Calculated properties

PBE0-D3(BJ) on r2SCAN+rVV10 geometries predicts that the reaction Si-O + HF → Si-F + H-O of one molecule with one Si-O bond in compacted amorphous SiO2 (mean over 3 typical bonds) (remark: barely checked against measurements; the glass is a bond-switching model; probably about 0.2 eV too low, to judge by coupled cluster on molecules; at some sites the attacked bond doesn't fully break) has an E_TS (vs. free gas + empty glass) of 1.24 eV and an E_a (from the molecule's lowest state next to the bond) of 1.01 eV.

r2SCAN+rVV10 gives the reaction WCl5 → WCl4* + Cl* at a full inhibitor layer of acetic acid (bound by AcOH → C2H3O2* + ½ H2; 7.4 per nm²) on bare W(110) (1.48 nm² cell) (remark: not checked against measurements; from a constrained structure, not a true saddle) an E_TS relative to the separated reactants of 3.99 eV.

optB88-vdW//r2SCAN+rVV10 gives the reaction [C4H9S]* + Ru(EtCp)(NC4H4) → EtCp* + [C4H9S]Ru(NC4H4) (Ru(EtCp)(NC4H4) = (ethylcyclopentadienyl)(pyrrolyl)ruthenium) at a full inhibitor layer of butanethiol (bound by BuSH → C4H9S* + ½ H2; 5.7 per nm²), less one molecule per cell, on bare Ru(0001) (1.57 nm² cell) (remark: not checked against measurements; an inhibitor lifts off the surface, over an unknown barrier; includes a rearrangement of the surface; the top may be a constrained point on the way into the layer) an E_TS relative to the separated reactants of 2.04 eV.

optB88-vdW//r2SCAN+rVV10 gives the reaction Mo(PhEt)2 → Mo(PhEt)* + PhEt* (Mo(PhEt)2 = bis(ethylbenzene)molybdenum) at a full inhibitor layer of bis(dimethylamino)dimethylsilane (bound by SiMe2(NMe2)2 → SiC4H12N* + C2H6N*; 1.1 per nm²) on clean TiN(100) surface (1.78 nm² cell) (remark: not checked against measurements; a structure isn't fully relaxed; from a constrained structure, not a true saddle) an E_TS relative to the separated reactants of 3.57 eV and a ΔE‡ shift of the TS level by the inhibitor (inhibited − uninhibited, best site on each) of 3.73 eV.

rev-vdW-DF2//r2SCAN+rVV10 gives the reaction O-H* + HfCpCl3 → O-HfCl3* + CpH (HfCpCl3 = trichloro(cyclopentadienyl)hafnium) at a full inhibitor layer of bis(dimethylamino)dimethylsilane (bound by SiMe2(NMe2)2 + H* → SiC4H12N* + C2H7N; 1.7 per nm²), less one molecule per cell, on a-HfO2 slab with 6.7 surface OH per nm² (1.19 nm² cell) (remark: not checked against measurements; a higher saddle may lie on the way; an unconfirmed saddle; one patch of a glass that a learned potential made; other bonds change too) an E_TS relative to the separated reactants of -0.56 eV, a surface reaction barrier starting from the adsorbed state of 0.42 eV and a ΔE‡ shift of the TS level by the inhibitor (inhibited − uninhibited, best site on each) of 0.35 eV.

optB88-vdW//r2SCAN+rVV10 predicts that the reaction [C2H3O2]* + Ru(EtCp)2 → EtCp* + [C2H3O2]Ru(EtCp) (Ru(EtCp)2 = bis(ethylcyclopentadienyl)ruthenium) at a full inhibitor layer of acetic acid (bound by AcOH + NH2* → C2H3O2* + NH3; 4.3 per nm²) on a-Si3N4 surface bearing 4.3 NH2 groups and 4.3 NH groups per nm² (1.16 nm² cell) (remark: not checked against measurements; from a constrained structure, not a true saddle; its edge-sharing tetrahedra may be unusually reactive; one patch of a glass that a learned potential made; the slab has a lower form) has an E_TS relative to the separated reactants of 4.88 eV and a surface reaction barrier starting from the adsorbed state of 5.93 eV.

r2SCAN+rVV10 predicts that the reaction Mo(CO)6 → Mo(CO)5* + CO at a full inhibitor layer of 1,2,4-triazole (bound by triazole + OH* → C2H2N3* + H2O; 2.7 per nm²) on a-Al2O3 slab with 7.2 surface OH per nm² (1.11 nm² cell) (remark: not checked against measurements; one patch of a glass that a learned potential made; the slab has a lower form) has an E_TS relative to the separated reactants of 0.75 eV, a surface reaction barrier starting from the adsorbed state of 1.54 eV, a final-state energy with products adsorbed, relative to reactants at infinite separation of 0.28 eV and a ΔE, separated reactants → separated products of 0.60 eV.

ωB97M-V//r2SCAN+rVV10 gives the reaction O-[C3H9Si]* + HfCl4 → O-HfCl3* + [C3H9Si]Cl at a full inhibitor layer of (dimethylamino)trimethylsilane (bound by SiMe3(NMe2) + H* → SiC3H9* + C2H7N; 2.7 per nm²) on amorphous WO3 with an OH density of 4.1 nm⁻², as a model of native W oxide (1.46 nm² cell) (remark: not checked against measurements; from a constrained structure, not a true saddle; one patch of a glass that a learned potential made) an E_TS relative to the separated reactants of 1.33 eV and a surface reaction barrier starting from the adsorbed state of 1.81 eV.

rev-vdW-DF2 on r2SCAN+rVV10 geometries predicts that the reaction Si-O + HF → Si-F + H-O of one molecule with one Si-O bond in amorphous-phase Si2N2O (at one 1.61 Å bond picked as typical, with the attacked Si bonded to 3 O and 1 N, and the leaving O to 2 Si at an angle of 122° to the bond) (remark: barely checked against measurements; a learned potential made the glass; other bonds change too; probably about 0.2 eV too low, to judge by coupled cluster on molecules; the highest of 2 saddles; the attacked bond doesn't fully break) has an E_TS (vs. free gas + empty glass) of 1.36 eV and an E_a (from the molecule's lowest state next to the bond) of 1.65 eV.

rev-vdW-DF2//r2SCAN+rVV10 gives the reaction Hf(NMe2)4 → C8H23HfN4* + H* (by C-H scission; Hf(NMe2)4 = tetrakis(dimethylamido)hafnium) at a full inhibitor layer of iodoethane (bound by EtI → C2H5* + I*; 2.7 per nm²), less one molecule per cell, on clean Cu(111) (1.48 nm² cell) (remark: not checked against measurements; an unconfirmed saddle) an E_TS relative to the separated reactants of -0.19 eV and a surface reaction barrier starting from the adsorbed state of 0.72 eV.